[r2SCAN+rVV10] SSb₂Te₂ in R3̄m: incompressibility = 32 GPa
[r2SCAN+rVV10] Bi₂CaZn in I4/mmm: shear modulus μ = 20 GPa, elastic modulus = 52 GPa